According to r²SCAN, for the best-conducting or the mean polarisation, Y<sub>4</sub>GaN<sub>3</sub> (space group P6<sub>3</sub>/mmc) (remark: above a zero of ε1 at 1.04 eV that is too damped to count) has an energy of the lowest plasmon for the best-conducting or the mean polarisation of 13.07 eV.

At the r²SCAN+U, quasi-harmonic to first order level, MnSb4O12 (space group P1) shows a mean linear thermal expansion at 300 K by r2SCAN+U of 5.8 10⁻⁶/K, a mean linear thermal expansion from 300 to 1000 K by r2SCAN+U of 7.4 10⁻⁶/K, a mean Grüneisen parameter at 300 K by r2SCAN+U of 0.83 and a thermal pressure coefficient at 300 K by r2SCAN+U of 2.10 MPa/K.

At the r²SCAN, harmonic level, Mn<sub>2</sub>ZnN (space group Cmcm) shows a lowest optical phonon at Γ (negative if imaginary) by r2SCAN of 79 cm⁻¹, a highest phonon at Γ without the LO shift by r2SCAN of 572 cm⁻¹, a lowest phonon among the waves that double the cell (negative if imaginary) by r2SCAN of 44 cm⁻¹, a most imaginary phonon (negative, or 0 if there is none) by r2SCAN of 0 cm⁻¹, a top of the phonon spectrum by r2SCAN of 656 cm⁻¹ and a mean phonon frequency by r2SCAN of 266 cm⁻¹.

According to HSE06 with spin-orbit coupling, Ga<sub>3</sub>AsTeSe<sub>2</sub> (space group Cm) has a share of the conduction edge's spins on one axis in HSE06 of 69 %, a spin splitting at the conduction edge in HSE06 of 0.000 meV, a band gap with spin-orbit coupling in HSE06 of 0.74 eV, a share of the valence edge's spins on one axis in HSE06 of 96 %, a spin splitting at the valence edge in HSE06 of 0.000 meV and a linear coefficient of the valence edge's spin splitting in HSE06 of 0.36 eV Å.

According to r²SCAN, ZnBeTe2 (space group I-42d) has a volume of 25.4 Å³ per atom.

According to Meep, on r²SCAN with the gap of HSE06, Al<sub>5</sub>Sb<sub>3</sub>Te<sub>3</sub> (space group Pmm2) has an efficiency of a flat lens's zone at 365 nm of 11.5 %.

According to G0W0@r²SCAN, with spin-orbit coupling where it matters, at 300 K, Zn5TeSe4 (space group P3m1) (start: r²SCAN, carriers: electrons) has a density-of-states mass of the electrons by G0W0 of 0.14 mₑ.

At the Ziman's formula (on r²SCAN's electron-phonon coupling, with PBEsol's spin-orbit correction) level, Hf<sub>3</sub>GaC<sub>2</sub> (space group P6<sub>3</sub>/mmc) shows a rise of the phonon-limited resistivity with temperature at 300 K in r2SCAN, with any correction for spin-orbit coupling of 0.372 % per K.

At the r²SCAN level, YZr<sub>2</sub>Sn (space group Fm-3m) shows a chroma C* of 8, a lightness L* of 76, a redness a* of 1, a yellowness b* of 8, a least plasma energy over polarisations of 2.53 eV and a ratio of the second-greatest to the greatest of the three principal plasma energies of 0.89.

At the r²SCAN level, Pr2Co14Al3 (space group R-3m) shows a formation energy of -0.06 eV per atom.

At the r²SCAN level, ScAsTe (space group Pnma) shows a density of 6.09 g/cm³, an energy above competing phases of 53 meV/atom and a cohesive energy of 4.16 eV/atom.

At the r²SCAN level, Gd3NSe3 (space group Pnma) shows a density of 7.17 g/cm³, an energy above competing phases of -5 meV/atom and a cohesive energy of 5.58 eV/atom.

At the r²SCAN+rVV10 level, NiAs-type ScTe (space group P6<sub>3</sub>/mmc) shows a shear modulus of 39 GPa and a Young's modulus of 98 GPa.

At the r²SCAN, with independent particles level, Ti<sub>3</sub>SnO (space group Cmcm) shows a film's extinction coefficient k at 193 nm of 2.04, a film's refractive index n at 193 nm of 1.49 and a thickness for an optical density of 3 at 193 nm of 53 nm.

At the TASK level, Na<sub>4</sub>TiO<sub>4</sub> (space group P-1) shows a calculated excess of the least direct gap over the band gap in TASK of 0.05 eV.

At the a photodiode's simulation (drift-diffusion, with HSE06's gap and carriers and r²SCAN+rVV10's spectrum) level, SrYAgS3 (space group C2/m) shows a bandwidth-efficiency product of 0.00 GHz and a quantum efficiency at 980 nm of 0.00 %.

According to r²SCAN+rVV10, AgGaTeSe (space group Cc) has a volume of 27.2 Å³ per atom.

At the Boltzmann equation in r²SCAN level, chalcopyrite AgAlS<sub>2</sub> (space group I-42d) shows a share of the lattice thermal conductivity that is tunnelling between modes at 300 K by the Boltzmann equation in r2SCAN of 14.80 %, a ratio of the best direction's lattice thermal conductivity to the worst's at 300 K by the Boltzmann equation in r2SCAN of 1.10, a lattice thermal conductivity in its worst direction at 300 K by the Boltzmann equation in r2SCAN of 1.09 W/(m K), a mean width of the phonons, as a share of their frequency, at 300 K by the Boltzmann equation in r2SCAN of 4.22 % and a mean lattice thermal conductivity in r2SCAN at 300 K of 1.16 W/(m K).

At the HSE level, Hg<sub>2</sub>TiO<sub>4</sub> (space group P4<sub>3</sub>22) shows a formation energy of -1.42 eV per atom.

At the PBEsol, with the gap widened to HSE06's level, InAlTe3 (space group Cc) shows an electronic permittivity with the gap widened to HSE06's of 7.9 and a static permittivity with the gap widened to HSE06's of 12.1.

According to r²SCAN, from the Fermi surface, CuAl2-type FeSn<sub>2</sub> has a mean plasma frequency of 2.79 eV.

According to r²SCAN+rVV10, La<sub>5</sub>Se<sub>4</sub>Br (space group R-3m) has a volume of 28.2 Å³ per atom.

At the r²SCAN level, a (211)-oriented surface of brownmillerite Ca<sub>2</sub>Al<sub>2</sub>O<sub>5</sub> shows a surface energy of 1.60 J/m².

According to Meep, on r²SCAN, Fe<sub>6</sub>Ge<sub>5</sub> (space group C2/m) has a wire-grid extinction ratio at 193 nm of 22.6 dB and a wire-grid transmittance at 193 nm of 35 %.

According to r²SCAN+U, BaMo4(PO4)6 (space group P1) has a shear modulus of 46 GPa and a Young's modulus of 110 GPa.

According to r²SCAN, theta-CuAl2 (space group I4/mcm) has a magnetic moment of 0.00 μB per atom.

At the Eliashberg theory (on r²SCAN's linear response, with PBEsol's spin-orbit correction) level, PaSc3Pd12 (space group P4/mmm) shows a Sommerfeld coefficient γ in r2SCAN, with any correction for spin-orbit coupling of 11.35 mJ/(mol K²), a superconducting temperature by anisotropic Eliashberg theory in r2SCAN, with any correction for spin-orbit coupling of 0.0 K, an electron-phonon coupling λ of 0.10, a superconducting temperature by isotropic Eliashberg theory of 0.0 K, a product of λ and the phonons' mean square energy in r2SCAN, with any correction for spin-orbit coupling of 40 meV² and a logarithmic mean energy of the phonons that couple in r2SCAN, with any correction for spin-orbit coupling of 17.9 meV.

At the r²SCAN level, Rb2NiAuO4 (space group Amm2) shows a bulk modulus of 35 GPa.

According to r²SCAN0, Ba<sub>3</sub>SiO<sub>5</sub> (space group I4/mcm) has a static dielectric constant of 20.6.

According to r²SCAN, cubic Laves phase HfNi<sub>2</sub> has a density of 12.21 g/cm³, an energy above competing phases of 45 meV/atom, a cohesive energy of 5.70 eV/atom and a states at Fermi level of 0.57 per eV per atom.

According to r²SCAN+rVV10, the (101) surface of Y3Te2Se2 (space group C2/m) has a work function of 3.48 eV.

At the r²SCAN+rVV10 level, Pd5Au (space group Cmmm) shows a volume of 15.2 Å³ per atom.